1. gaseous LaH(NEtMe)2, name: bis(ethylmethylamido)hydridolanthanum: G0W0@ωB97X-D3(BJ)//ωB97X-D3(BJ) (remark: not checked against measurements) BE of occupied level 19 (levels counted from the highest, degeneracies grouped) 24.6 eV, BE of occupied level 20 (levels counted from the highest, degeneracies grouped) 24.8 eV, BE of occupied level 21 (levels counted from the highest, degeneracies grouped) 26.9 eV, BE of occupied level 22 (levels counted from the highest, degeneracies grouped) 27.2 eV
2. gaseous RhCp(py), name: (cyclopentadienyl)(pyridine)rhodium: G0W0@ωB97X-D3(BJ)//ωB97X-D3(BJ) (remark: not checked against measurements) BE of occupied level 19 (levels counted from the highest, degeneracies grouped) 19.6 eV, BE of occupied level 20 (levels counted from the highest, degeneracies grouped) 20.1 eV, BE of occupied level 21 (levels counted from the highest, degeneracies grouped) 22.6 eV, BE of occupied level 22 (levels counted from the highest, degeneracies grouped) 23.3 eV, BE of occupied level 23 (levels counted from the highest, degeneracies grouped) 25.1 eV, BE of occupied level 24 (levels counted from the highest, degeneracies grouped) 27.1 eV
3. gaseous Ti(NEtMe)2, name: bis(ethylmethylamido)titanium: G0W0@ωB97X-D3(BJ)//ωB97X-D3(BJ) (remark: not checked against measurements) BE of occupied level 19 (levels counted from the highest, degeneracies grouped) 21.3 eV, BE of occupied level 20 (levels counted from the highest, degeneracies grouped) 23.7 eV, BE of occupied level 21 (levels counted from the highest, degeneracies grouped) 26.8 eV
4. gaseous Mo(EtCp), name: (ethylcyclopentadienyl)molybdenum: G0W0@ωB97X-D3(BJ)//ωB97X-D3(BJ) (remark: not checked against measurements) BE of occupied level 19 (levels counted from the highest, degeneracies grouped) 20.2 eV, BE of occupied level 20 (levels counted from the highest, degeneracies grouped) 22.0 eV, BE of occupied level 21 (levels counted from the highest, degeneracies grouped) 24.5 eV, BE of occupied level 22 (levels counted from the highest, degeneracies grouped) 26.5 eV
5. gaseous W(CO)5(thf), name: pentacarbonyl(tetrahydrofuran)tungsten: G0W0@ωB97X-D3(BJ)//ωB97X-D3(BJ) (remark: not checked against measurements) BE of occupied level 19 (levels counted from the highest, degeneracies grouped) 18.1 eV, BE of occupied level 20 (levels counted from the highest, degeneracies grouped) 18.3 eV, BE of occupied level 21 (levels counted from the highest, degeneracies grouped) 18.9 eV, BE of occupied level 22 (levels counted from the highest, degeneracies grouped) 20.8 eV, BE of occupied level 23 (levels counted from the highest, degeneracies grouped) 20.8 eV, BE of occupied level 24 (levels counted from the highest, degeneracies grouped) 24.9 eV
6. gaseous Ta(NtBu)F2, name: (tert-butylimido)difluorotantalum: G0W0@ωB97X-D3(BJ)//ωB97X-D3(BJ) (remark: not checked against measurements) BE of occupied level 19 (levels counted from the highest, degeneracies grouped) 26.7 eV, BE of occupied level 20 (levels counted from the highest, degeneracies grouped) 35.5 eV, BE of occupied level 21 (levels counted from the highest, degeneracies grouped) 36.2 eV
7. gaseous NiCl2(NMe3), name: dichloro(trimethylamine)nickel: G0W0@ωB97X-D3(BJ)//ωB97X-D3(BJ) (remark: not checked against measurements) BE of occupied level 19 (levels counted from the highest, degeneracies grouped) 14.1 eV, BE of occupied level 20 (levels counted from the highest, degeneracies grouped) 14.4 eV, BE of occupied level 21 (levels counted from the highest, degeneracies grouped) 14.7 eV, BE of occupied level 22 (levels counted from the highest, degeneracies grouped) 14.7 eV, BE of occupied level 23 (levels counted from the highest, degeneracies grouped) 15.0 eV, BE of occupied level 24 (levels counted from the highest, degeneracies grouped) 15.2 eV
8. gaseous RuBr(CO)4, name: bromotetracarbonylruthenium: G0W0@ωB97X-D3(BJ)//ωB97X-D3(BJ) (remark: not checked against measurements) BE of occupied level 19 (levels counted from the highest, degeneracies grouped) 35.7 eV
9. gaseous SnH(NMe2)2, name: bis(dimethylamido)hydridotin: G0W0@ωB97X-D3(BJ)//ωB97X-D3(BJ) (remark: not checked against measurements) BE of occupied level 19 (levels counted from the highest, degeneracies grouped) 22.7 eV, BE of occupied level 20 (levels counted from the highest, degeneracies grouped) 27.2 eV
10. gaseous Rh(Me-amd)(cod), name: (1,5-cyclooctadiene)(N,N'-dimethylacetamidinato)rhodium: G0W0@ωB97X-D3(BJ)//ωB97X-D3(BJ) (remark: not checked against measurements) BE of occupied level 19 (levels counted from the highest, degeneracies grouped) 15.4 eV, BE of occupied level 20 (levels counted from the highest, degeneracies grouped) 15.9 eV, BE of occupied level 21 (levels counted from the highest, degeneracies grouped) 16.1 eV, BE of occupied level 22 (levels counted from the highest, degeneracies grouped) 16.9 eV, BE of occupied level 23 (levels counted from the highest, degeneracies grouped) 17.0 eV, BE of occupied level 24 (levels counted from the highest, degeneracies grouped) 17.8 eV
11. gaseous RuF2Cl2, name: dichlorodifluororuthenium: G0W0@ωB97X-D3(BJ)//ωB97X-D3(BJ) (remark: not checked against measurements; a ground state's spin is unsure) BE of occupied level 19 (levels counted from the highest, degeneracies grouped) 15.8 eV, BE of occupied level 20 (levels counted from the highest, degeneracies grouped) 16.9 eV, BE of occupied level 21 (levels counted from the highest, degeneracies grouped) 17.0 eV, BE of occupied level 22 (levels counted from the highest, degeneracies grouped) 17.2 eV, BE of occupied level 23 (levels counted from the highest, degeneracies grouped) 17.6 eV, BE of occupied level 24 (levels counted from the highest, degeneracies grouped) 25.6 eV
12. gaseous NiH(dmap), name: (1-dimethylamino-2-propoxo)hydridonickel: G0W0@ωB97X-D3(BJ)//ωB97X-D3(BJ) (remark: not checked against measurements) BE of occupied level 19 (levels counted from the highest, degeneracies grouped) 13.3 eV, BE of occupied level 20 (levels counted from the highest, degeneracies grouped) 13.3 eV, BE of occupied level 21 (levels counted from the highest, degeneracies grouped) 13.4 eV, BE of occupied level 22 (levels counted from the highest, degeneracies grouped) 13.6 eV, BE of occupied level 23 (levels counted from the highest, degeneracies grouped) 13.9 eV, BE of occupied level 24 (levels counted from the highest, degeneracies grouped) 13.9 eV
13. gaseous Mn(MeCp), name: (methylcyclopentadienyl)manganese: G0W0@ωB97X-D3(BJ)//ωB97X-D3(BJ) (remark: not checked against measurements) BE of occupied level 19 (levels counted from the highest, degeneracies grouped) 14.6 eV, BE of occupied level 20 (levels counted from the highest, degeneracies grouped) 16.7 eV, BE of occupied level 21 (levels counted from the highest, degeneracies grouped) 17.6 eV, BE of occupied level 22 (levels counted from the highest, degeneracies grouped) 18.0 eV, BE of occupied level 23 (levels counted from the highest, degeneracies grouped) 21.3 eV, BE of occupied level 24 (levels counted from the highest, degeneracies grouped) 22.3 eV
14. gaseous Ir(acac)3, name: tris(acetylacetonato)iridium: G0W0@ωB97X-D3(BJ)//ωB97X-D3(BJ) (remark: not checked against measurements) BE of occupied level 19 (levels counted from the highest, degeneracies grouped) 15.9 eV, BE of occupied level 20 (levels counted from the highest, degeneracies grouped) 16.4 eV, BE of occupied level 21 (levels counted from the highest, degeneracies grouped) 17.3 eV, BE of occupied level 22 (levels counted from the highest, degeneracies grouped) 18.2 eV, BE of occupied level 23 (levels counted from the highest, degeneracies grouped) 19.1 eV, BE of occupied level 24 (levels counted from the highest, degeneracies grouped) 22.3 eV
15. gaseous Sc(NH2)(NEtMe)2, name: amidobis(ethylmethylamido)scandium: G0W0@ωB97X-D3(BJ)//ωB97X-D3(BJ) (remark: not checked against measurements) BE of occupied level 19 (levels counted from the highest, degeneracies grouped) 21.2 eV, BE of occupied level 20 (levels counted from the highest, degeneracies grouped) 23.7 eV, BE of occupied level 21 (levels counted from the highest, degeneracies grouped) 24.9 eV, BE of occupied level 22 (levels counted from the highest, degeneracies grouped) 26.7 eV, BE of occupied level 23 (levels counted from the highest, degeneracies grouped) 37.5 eV
16. gaseous InEt(hmds), name: (bis(trimethylsilyl)amido)(ethyl)indium: G0W0@ωB97X-D3(BJ)//ωB97X-D3(BJ) (remark: not checked against measurements) BE of occupied level 19 (levels counted from the highest, degeneracies grouped) 16.1 eV, BE of occupied level 20 (levels counted from the highest, degeneracies grouped) 19.8 eV, BE of occupied level 21 (levels counted from the highest, degeneracies grouped) 21.8 eV, BE of occupied level 22 (levels counted from the highest, degeneracies grouped) 22.1 eV, BE of occupied level 23 (levels counted from the highest, degeneracies grouped) 22.8 eV, BE of occupied level 24 (levels counted from the highest, degeneracies grouped) 23.2 eV